Simulation summary

According to scalar-relativistic MP2, an isolated neutral Li–Fe atom pair (lowest-lying state found, measured from the free-atom dissociation limit) (remark: not checked against measurements) has an interaction potential at an internuclear distance of 0.7 Å of 61.74 eV, an interaction potential at an internuclear distance of 0.8 Å of 36.38 eV, an interaction potential at an internuclear distance of 0.9 Å of 21.80 eV, an interaction potential at an internuclear distance of 1 Å of 13.72 eV, an interaction potential at an internuclear distance of 1.1 Å of 8.160 eV and an interaction potential at an internuclear distance of 1.2 Å of 5.461 eV.